| Formula | Theory | Remark | Result |
|---|---|---|---|
| Ru(cyclo-CCHCHCHCH)* → Ru* + cyclo-CCHCHCHCH* on Ru(0001) | harmonic transition-state theory on rev-vdW-DF2 | this method missed its lab check on barriers | log10 of the forward rate constant in s⁻¹ (200 °C) 4.9; log10 of the forward rate constant in s⁻¹ (300 °C) 6.3; log10 of the forward rate constant in s⁻¹ (400 °C) 7.4; log10 of the backward rate constant in s⁻¹ (300 °C, per site at unit coverages) 9.9 |
| surface reaction CH2OH_ads → HCHO_ads + H_ads on single-crystal Mo(321) | harmonic transition-state theory on rev-vdW-DF2 | this method missed its lab check on barriers | log10 of the forward rate constant in s⁻¹ (200 °C) 9.0; log10 of the forward rate constant in s⁻¹ (300 °C) 9.7; log10 of the forward rate constant in s⁻¹ (400 °C) 10.1; log10 of the backward rate constant in s⁻¹ (300 °C, per site at unit coverages) -1.8 |
| surface reaction CH2NH2_ads → CHNH2_ads + H_ads on single-crystal Ir(111) | harmonic transition-state theory on optB88-vdW//rev-vdW-DF2 | the same calculation in rev-vdW-DF2 missed its lab check on barriers | log10 of the forward rate constant in s⁻¹ (200 °C) 7.3; log10 of the forward rate constant in s⁻¹ (300 °C) 8.3; log10 of the forward rate constant in s⁻¹ (400 °C) 9.0; log10 of the backward rate constant in s⁻¹ (300 °C, per site at unit coverages) 6.8 |
| *CCHCHCHCHO + *O → *CCHCHCHCO + *OH on Rh(211) | harmonic transition-state theory on RPBE//rev-vdW-DF2 | - | log10 of the forward rate constant in s⁻¹ (200 °C, per site at unit coverages) -2.4; log10 of the forward rate constant in s⁻¹ (300 °C, per site at unit coverages) 0.3; log10 of the forward rate constant in s⁻¹ (400 °C, per site at unit coverages) 2.2; log10 of the backward rate constant in s⁻¹ (300 °C, per site at unit coverages) -3.6 |
| loss of one H atom from adsorbed NHCH2CH2N to the Al/Ni-terminated NiAl(110) surface, leaving NCH2CH2N* and H* | harmonic transition-state theory on r2SCAN+rVV10//rev-vdW-DF2 | the same calculation in rev-vdW-DF2 missed its lab check on barriers | log10 of the forward rate constant in s⁻¹ (200 °C) 4.0; log10 of the forward rate constant in s⁻¹ (300 °C) 5.6; log10 of the forward rate constant in s⁻¹ (400 °C) 6.8; log10 of the backward rate constant in s⁻¹ (300 °C, per site at unit coverages) 3.4 |
| the reaction SiH2Cl* → SiH2* + Cl* on Si-terminated C49-TiSi2(021) (axes a < c < b) | harmonic transition-state theory on rev-vdW-DF2 | this method missed its lab check on barriers | log10 of the forward rate constant in s⁻¹ (200 °C) 6.4; log10 of the forward rate constant in s⁻¹ (300 °C) 7.4; log10 of the forward rate constant in s⁻¹ (400 °C) 8.2; log10 of the backward rate constant in s⁻¹ (300 °C, per site at unit coverages) 4.8 |
| *Mo(HCl)(NH2)Cl3 → *Mo(NH2)Cl3 + *HCl on β-Mo2N(001) (Mo/N-terminated) | harmonic transition-state theory on rev-vdW-DF2 | this method missed its lab check on barriers | log10 of the forward rate constant in s⁻¹ (200 °C) 10.6; log10 of the forward rate constant in s⁻¹ (300 °C) 11.0; log10 of the forward rate constant in s⁻¹ (400 °C) 11.3; log10 of the backward rate constant in s⁻¹ (300 °C, per site at unit coverages) 9.8 |
| SiHI2_ads → SiI2_ads + H_ads on silicon-terminated CoSi2(111) | harmonic transition-state theory on optB88-vdW//rev-vdW-DF2 | the same calculation in rev-vdW-DF2 missed its lab check on barriers | log10 of the forward rate constant in s⁻¹ (200 °C) 9.3; log10 of the forward rate constant in s⁻¹ (300 °C) 9.9; log10 of the forward rate constant in s⁻¹ (400 °C) 10.3; log10 of the backward rate constant in s⁻¹ (300 °C, per site at unit coverages) 8.5 |
| elementary step SiHN(CH3)2* → SiN(CH3)2* + H* on Si-terminated MoSi2(10-11) (hexagonal phase) | harmonic transition-state theory on rev-vdW-DF2 | this method missed its lab check on barriers | log10 of the forward rate constant in s⁻¹ (200 °C) 5.0; log10 of the forward rate constant in s⁻¹ (300 °C) 6.5; log10 of the forward rate constant in s⁻¹ (400 °C) 7.6; log10 of the backward rate constant in s⁻¹ (300 °C, per site at unit coverages) 2.7 |